First-principles data

compound; symmetry; case; theory; remark; result
cubic O3SrTi; -; W-on-Ti substitution, growth conditions chosen to minimise the dopant's formation energy, chemical potentials of 0 eV (W) and -3.6 eV (Ti) referenced to the elements; r²SCAN with HSE06 band edges + a hydrogenic model with r²SCAN's band mass; not checked against measurements; "formation energy at the VBM for charge state +1 -2.69 eV; formation energy at the VBM for charge state 0 0.65 eV"
wurtzite AlN; P63mc; vanadium (V, which isn't a vacancy) on Al's site, in the growth that favours it most, with chemical potentials relative to the elements of -0.57 eV for V and -1.12 eV for Al; r²SCAN with HSE06 band edges; "an unsure finite-size correction; not checked against measurements"; formation energy at the VBM for charge state -3 18.45 eV
ordered Hf0.5Zr0.5O2; P21, monoclinic; As-on-Zr substitution, ordered alloy, under the most favorable growth conditions for the defect, Δμ_As = -0.76 eV and Δμ_Zr = -8.04 eV relative to the elemental phases; r²SCAN with HSE06 band edges; not checked against measurements; "formation energy at the VBM for charge state +1 -1.01 eV; formation energy at the VBM for charge state 0 1.80 eV; formation energy at the VBM for charge state -1 3.84 eV; energy of defect formation with the Fermi level at the gap centre 0.98 eV"
3C-CSi; -; Cl-on-C substitution, growth conditions chosen to minimise the dopant's formation energy, chemical potentials of -1.8 eV (Cl) and -0.59 eV (C) referenced to the elements; r²SCAN with HSE06 band edges; "not converged with the cell's size; not checked against measurements"; "formation energy at the VBM for charge state +2 2.56 eV; formation energy at the VBM for charge state +1 4.35 eV"
B-Nb2O5; C2/c; Sb on Nb's site, in the growth that favours it most, with chemical potentials relative to the elements of -1.87 eV for Sb and -6.83 eV for Nb; r²SCAN with HSE06 band edges; not checked against measurements; "formation energy at the VBM for charge state 0 0.11 eV; energy of defect formation with the Fermi level at the gap centre 0.11 eV"
monoclinic ZrO2; P21/c; interstitial Ru, with the pure elements as reservoirs; HSE06; "a lower state may be missing; a hybrid suits this metal reservoir poorly; not checked against measurements"; "formation energy at the VBM for charge state 0 4.29 eV; formation energy at the VBM for charge state -2 13.61 eV"
2H-WSe2; P63/mmc; Si on Se's site, in the growth that favours it most, with chemical potentials relative to the elements of -0.5 eV for Si and -0.92 eV for Se; r²SCAN+rVV10 with HSE06 band edges; not checked against measurements; "formation energy at the VBM for charge state 0 2.67 eV; formation energy at the VBM for charge state -1 3.20 eV; formation energy at the VBM for charge state -2 4.51 eV; energy of defect formation with the Fermi level at the gap centre 2.45 eV"
ordered Ge0.25Si0.75; P-4m2, tetragonal; Bi-on-Si substitution, ordered alloy, Wyckoff position 2g with 2 Si and 2 Ge neighbors at an average distance of 2.38 Å, most favorable growth conditions for this defect, Δμ_Bi = 0 eV, Δμ_Si = 0 eV; r²SCAN with HSE06 band edges; not checked against measurements; "formation energy at the VBM for charge state +1 0.82 eV; energy of defect formation with the Fermi level at the gap centre 1.28 eV"
zinc blende GaSb; -; P at an interstitial site, at the chemical-potential limit giving the lowest formation energy, Δμ(P) = -0.61 eV (elemental reference); r²SCAN+rVV10 with HSE06 band edges; "an unsure finite-size correction; not converged with the cell's size; a lower state may be missing; not checked against measurements"; "formation energy at the VBM for charge state 0 3.21 eV; energy of defect formation with the Fermi level at the gap centre 3.21 eV"
CN4Si2; Aea2, orthorhombic; Gd-on-Si substitution, μ_Gd = -4.99 eV and μ_Si = -2.98 eV, referenced to the elements; r²SCAN with HSE06 band edges + a polaron self-interaction correction; "the host itself is unstable; the chemical potentials are unsure; not converged with the cell's size; the guest's 4f shell is frozen; not checked against measurements"; formation energy at the VBM for charge state 0 3.69 eV
3R-MoS2; R3m; Ga on Mo's site, in the growth that favours it most, with chemical potentials relative to the elements of -2.04 eV for Ga and -2.97 eV for Mo; r²SCAN+rVV10 with HSE06 band edges; not checked against measurements; "formation energy at the VBM for charge state +2 4.58 eV; formation energy at the VBM for charge state 0 3.81 eV; formation energy at the VBM for charge state -1 4.22 eV; formation energy at the VBM for charge state -2 5.12 eV; energy of defect formation with the Fermi level at the gap centre 3.51 eV"
c-BN; -; Si at an interstitial site, at the chemical-potential limit giving the lowest formation energy, Δμ(Si) = 0 eV (elemental reference); r²SCAN with HSE06 band edges; "a lower state may be missing; the guest may have taken a host atom's site; an unsure finite-size correction; not checked against measurements"; "formation energy at the VBM for charge state +2 7.55 eV; energy of defect formation with the Fermi level at the gap centre 13.34 eV"
cubic O3Y2; Ia-3, cubic; Ge-on-Y substitution, site 8a, first shell 6 × O at 2.28 Å on average, in the dopant's best-case growth limit, with Ge at 0 eV and Y at -5.13 eV versus their elemental reference phases; r²SCAN with HSE06 band edges; not checked against measurements; "formation energy at the VBM for charge state +1 -1.52 eV; formation energy at the VBM for charge state 0 2.60 eV; formation energy at the VBM for charge state -1 5.71 eV; energy of defect formation with the Fermi level at the gap centre 1.31 eV"
β-Ga2O3; C2/m, monoclinic; Na-on-Ga substitution, 4i site, CN = 6 (O), d_avg = 1.99 Å, optimal growth limit for incorporation, with μ_Na − μ_Na(elemental) = -2.47 eV and μ_Ga − μ_Ga(elemental) = -3.57 eV; r²SCAN with HSE06 band edges + a polaron self-interaction correction; not checked against measurements; formation energy at the VBM for charge state -1 5.46 eV
GaInO4Zn; R3m, rhombohedral; W-on-Ga substitution, growth conditions chosen to minimise the dopant's formation energy, chemical potentials of -0.36 eV (W) and -0.8 eV (Ga) referenced to the elements; r²SCAN with HSE06 band edges; "an unsure finite-size correction; not checked against measurements"; "formation energy at the VBM for charge state +3 -5.76 eV; energy of defect formation with the Fermi level at the gap centre -1.22 eV"
α-quartz SiO2; P3221; Al on Si's site, in the growth that favours it most, with chemical potentials relative to the elements of -6.64 eV for Al and -6.86 eV for Si; r²SCAN with HSE06 band edges + a polaron self-interaction correction; not checked against measurements; formation energy at the VBM for charge state 0 1.77 eV